First-principles data

Q: What does PBEsol give for the band of the symmetric Si-C stretch of CH3 bonded to Si (mixed with the symmetric Si-O stretch of O bonded to two Si; one mode per cell) at the reacting site before the step O-SiMe3* + AlMe2(OiPr) → O-AlMe(OiPr)* + SiMe4 (earlier: SiMe3(NMe2) binds at O-H and loses NMe2 as HNMe2) on hydroxylated (101) face of α-cristobalite SiO₂ with 4.9 OH nm⁻² present as single silanols (1.6 nm² cell) (remark: such values missed their lab check in r2SCAN+rVV10; less sure, as it couples to atoms that were held)?
A: The harmonic wavenumber is 586 cm-1.